compound	case	theory	remark	result
bare ruthenium (0001) substrate	band of the antisymmetric C-H stretch of CH2 bonded to C and three Ru (one mode per cell) at the reacting site after the step ZnEt2 → ZnEt* + Et*, 1.0 nm² cell	rev-vdW-DF2	not checked against measurements; the product may have lower forms	integrated IR absorption intensity per cell, polarised along the surface normal 0.2 km/mol
α-cristobalite SiO2(101) with 4.9 single silanols per nm²	band of the O-H stretch of OH bonded to Si (one mode per cell) at the reacting site after the step O-HfI3* + H2S → O-HfI2(SH)* + HI (earlier: HfI4 binds at O-H and loses I as HI), 1.6 nm² cell	rev-vdW-DF2	not checked against measurements; the product may have lower forms	integrated IR absorption intensity per cell, polarised along the surface normal 2.3 km/mol
Si(100)-(2×1):H with one H bonded to each Si of every dimer	band of the C-H stretch of CH2 bonded to C and N (the highest in wavenumber of 4 such; one mode per cell) at the reacting site after the step Si-H* + Hf(NEt2)4 → Si-Hf(NEt2)3* + HNEt2, 1.2 nm² cell	r2SCAN+rVV10	not checked against measurements; the product may have lower forms	integrated IR absorption intensity per cell, polarised along the surface normal 2.6 km/mol
bare iridium (111) substrate	band of the bend of CH bonded to two C and Co (mixed with the C-C stretch of CH bonded to two C and Co; the 3rd highest in wavenumber of 6 such; 2 modes per cell) at the reacting site after the step CoCp(CO)2 → Co(C5H5)(CO)* + CO*, 1.0 nm² cell	GGA-PBEsol	not checked against measurements; the product may have lower forms	integrated IR absorption intensity per cell, polarised along the surface normal 0.8 km/mol
bare molybdenum (110) substrate	band of the umbrella of CH3 bonded to N (one mode per cell) at the reacting site after the step NMe2* → NMe* + CH3* (earlier: NMe2 is adsorbed alone), 1.1 nm² cell	rev-vdW-DF2	not checked against measurements; the product may have lower forms	integrated IR absorption intensity per cell, polarised along the surface normal 2.3 km/mol
clean Si0.5Ge0.5(001)-(2×1) surface	band of the umbrella of SiH3 bonded to Si (one mode per cell) at the reacting site after the step Si2H6(g) → Si2H5* + H* (at the two atoms of one dimer (bare Si and bare Si)), 2.5 nm² cell	GGA-PBEsol	not checked against measurements; the product may have lower forms	integrated IR absorption intensity per cell, polarised along the surface normal 1.6 km/mol
AlN(10-10) passivated with one NH2 group on every outermost Al and one H atom on every outermost N	band of the wag of NH2 bonded to Al (mixed with the rock of NH2 bonded to Al; the higher in wavenumber of 2 such; 3 modes per cell) at the reacting site after the step N-H* + MoO2Cl2 → N-MoO2Cl* + HCl, 0.9 nm² cell	GGA-PBEsol	not checked against measurements; the product may have lower forms; rough, from few k-points	IR band intensity per simulation cell (sum over both field directions parallel to the surface) 1200 km/mol
(0001) facet of hexagonal wurtzite ZnO hydroxylated to 5.6 bridging OH sites per nm²	band of the rock of CH3 bonded to Si (the 3rd highest in wavenumber of 3 such; one mode per cell) at the reacting site after the step O-H* + SiMe3(NMe2) → O-SiMe3* + HNMe2, 1.1 nm² cell	r2SCAN+rVV10	not checked against measurements; the slab has an unscreened polarization field; the product may have lower forms	integrated IR absorption intensity per cell, polarised along the surface normal 0.0 km/mol
germanium (100)-(2×1) surface with one OH group and one hydrogen atom per dimer and the groups lined up on one side of the row	band of the rock of CH3 bonded to N (mixed with the N-C stretch of CH2 bonded to C and N; rock of CH3 bonded to C; the higher in wavenumber of 2 such; 3 modes per cell) at the reacting site after the step O-H* + Hf(NEtMe)4 → O-Hf(NEtMe)3* + HNEtMe, 1.3 nm² cell	GGA-PBEsol	not checked against measurements; the product may have lower forms	integrated IR absorption intensity per cell, polarised along the surface normal 8.6 km/mol
β-Si3N4(0001) with NH2 and NH coverages of 6.0 and 6.0 nm⁻²	band of the scissor of NH2 bonded to Hf (mixed with the scissor of NH2 bonded to Si; one mode per cell) at the reacting site before the step N-Hf(NH2)(NMe2)2* + NH3 → N-Hf(NH2)2(NMe2)* + HNMe2 (earlier: Hf(NMe2)4 binds at N-H and loses NMe2 as HNMe2, then NH3 replaces the grafted group's NMe2 with NH2, releasing HNMe2), 1.5 nm² cell	GGA-PBEsol	not checked against measurements	integrated IR absorption intensity per cell, polarised along the surface normal 4.8 km/mol
bare copper (110) substrate	band of the rock of CH3 bonded to Si (mixed with the antisymmetric Si-C stretch of CH3 bonded to Si; the lower in wavenumber of 2 such; 4 modes per cell) at the reacting site after the step SiMe3(NMe2) → SiMe3* + NMe2*, 1.1 nm² cell	r2SCAN+rVV10	not checked against measurements; the product may have lower forms	integrated IR absorption intensity per cell, polarised along the surface normal 0.8 km/mol
amorphous InGaZnO4 with 6.9 OH/nm²	band of the symmetric C-H stretch of CH3 bonded to Ga (one mode per cell) at the reacting site after the step O-GaMe2* + H2O → O-GaMe(OH)* + CH4 (earlier: GaMe3 binds at O-H and loses Me as CH4), 1.2 nm² cell	GGA-PBEsol	not checked against measurements; one small patch, and a learned potential made the glass; the product may have lower forms; rough, from few k-points	IR band intensity per simulation cell (sum over both field directions parallel to the surface) 0.1 km/mol
clean α-Al2O3(0001) surface	band of the rock of CH3 bonded to Si (mixed with the antisymmetric Si-C stretch of CH3 bonded to Si; the 2nd highest in wavenumber of 4 such; one mode per cell) at the reacting site after the step SiMe3Cl → SiMe3* + Cl*, 1.4 nm² cell	rev-vdW-DF2	not checked against measurements; other bonds also changed, which the equation doesn't show; the product may have lower forms	integrated IR absorption intensity per cell, polarised along the surface normal 0.5 km/mol
hydroxylated m-HfO2(-111) with 2.3 terminal and 2.3 bridging OH groups per nm²	band of the O-H stretch of OH bonded to Hf (one mode per cell) at the reacting site before the step O-H* + SiH3(NSi2H6) → O-SiH3* + disilazane, 1.3 nm² cell	r2SCAN+rVV10	not checked against measurements	integrated IR absorption intensity per cell, polarised along the surface normal 13 km/mol
diamond(111) with each topmost C atom bonded to one H atom	band of the C-H stretch of CH bonded to three C (the lower in wavenumber of 2 such; one mode per cell) at the reacting site after the step C-H* + Hf(NMe2)4 → C-Hf(NMe2)3* + HNMe2, 0.9 nm² cell	GGA-PBEsol	not checked against measurements; the product may have lower forms	integrated IR absorption intensity per cell, polarised along the surface normal 20 km/mol
hydroxylated hexagonal La2O3(0001) with 10.0 × 10¹⁴ OH per cm²	band of the bend of OH bonded to three La (the lower in wavenumber of 2 such; 5 modes per cell) at the reacting site after the step O-H* + MoO2Cl2 → O-MoO2Cl* + HCl, 1.2 nm² cell	GGA-PBEsol	not checked against measurements; one of several forms of this termination; the product may have lower forms; rough, from few k-points	IR band intensity per simulation cell (sum over both field directions parallel to the surface) 1100 km/mol
H-terminated In0.5Ga0.5P(001)-(2×2)	band of the P-P stretch of PH2 bonded to P (one mode per cell) at the reacting site after the step PH3(g) + H* → PH2* + H2(g) (at a surface P atom; with one H on each dimer), 1.3 nm² cell	GGA-PBEsol	not checked against measurements; the product may have lower forms	integrated IR absorption intensity per cell, polarised along the surface normal 0.0 km/mol
bare rhodium (111) substrate	band of the skeletal bend at CH bonded to two C and Rh (mixed with the skeletal bend at Rh bonded to two C and 9 Rh; bend of CH bonded to two C and Rh; the highest in wavenumber of 3 such; one mode per cell) at the reacting site after the step RuCp2 → Ru(C5H5)* + C5H5*, 1.0 nm² cell	rev-vdW-DF2	not checked against measurements; the product may have lower forms	integrated IR absorption intensity per cell, polarised along the surface normal 0.0 km/mol